DFT-r2SCAN run on CaFe3O5 (C2/m) (remark: the magnetic order is undecided) finished: magnetic moment = 0.00 μB/atom
DFT-r2SCAN run on Li5NiSb2 (No. 115) finished: magnetic moment = 0.00 μB/atom
DFT-r2SCAN run on B2CS (No. 115) finished: magnetic moment = 0.00 μB/atom
DFT-HSE06 run on Ag3F2 (No. 139) finished: magnetic moment = 0.00 μB/atom
DFT-PBE run on GdTiVB6 (No. 51) finished: magnetic moment = 0.77 μB/atom
DFT-PBEsol run on GaRe2O6 (P42/mnm) finished: magnetic moment = 0.00 μB/atom
HSE06+D3 run on PdCl2 (palladium(II) chloride) (No. 12) finished: magnetic moment = 0.00 μB/atom
DFT-r2SCAN run on LiPt2Ga (No. 225) finished: magnetic moment = 0.00 μB/atom
r2SCAN+D4 run on Zn2Sc2(CN2)5 (No. 2) finished: magnetic moment = 0.00 μB/atom
r2SCAN+rVV10 run on NiMnS2 (No. 160) finished: magnetic moment = 0.78 μB/atom
DFT-PBE run on LuBO3 (lutetium borate) (No. 62) finished: magnetic moment = 0.00 μB/atom
r2SCAN+rVV10 run on Mg2BeSe3 (Cmc21) finished: magnetic moment = 0.00 μB/atom
DFT-r2SCAN run on Li3AuS2 (No. 72) finished: magnetic moment = 0.00 μB/atom
DFT-r2SCAN run on alpha-yttrium trialuminide finished: magnetic moment = 0.00 μB/atom
DFT-PBE run on CoGa3 (Pnma) finished: magnetic moment = 0.00 μB/atom
r2SCAN+rVV10 run on Mg2NiH4 (magnesium nickel hydride) (No. 198) finished: magnetic moment = 0.00 μB/atom
DFT-HSE06 run on NiMnF4 (Cmmm) finished: magnetic moment = 0.50 μB/atom
r2SCAN+rVV10 run on Lu2GeBr2 (R-3m) finished: magnetic moment = 0.00 μB/atom
DFT-r2SCAN run on RbPbO(BO3) (Pnma) finished: magnetic moment = 0.00 μB/atom
DFT-r2SCAN run on NaInSnS4 (No. 91) finished: magnetic moment = 0.00 μB/atom
r2SCAN+rVV10 run on RbLiS (No. 129) finished: magnetic moment = 0.00 μB/atom
DFT-r2SCAN run on Li4PtHgGe2 (R3m) finished: magnetic moment = 0.00 μB/atom
DFT-r2SCAN run on Fe3Ir2 (No. 83) finished: magnetic moment = 2.29 μB/atom
DFT-r2SCAN run on Rb3K2Au4Cl (No. 166) finished: magnetic moment = 0.00 μB/atom
DFT-r2SCAN run on LiBeN (No. 129) finished: magnetic moment = 0.00 μB/atom
DFT-HSE06 run on Li4SeO5 (No. 15) finished: magnetic moment = 0.00 μB/atom
DFT-r2SCAN run on Na2PtAs2 (No. 14) finished: magnetic moment = 0.00 μB/atom
r2SCAN+rVV10 run on ordered TlI0.25Cl0.75 (No. 160) finished: magnetic moment = 0.00 μB/atom
DFT-r2SCAN run on BaYO(BO3) (No. 187) finished: magnetic moment = 0.00 μB/atom
HSEsol run on Tl3TaS4 (No. 217) finished: magnetic moment = 0.00 μB/atom
DFT-PBE run on Ba3Hf4O11 (No. 65) finished: magnetic moment = 0.00 μB/atom
DFT-r2SCAN run on NaAl2F7 (Cmcm) finished: magnetic moment = 0.00 μB/atom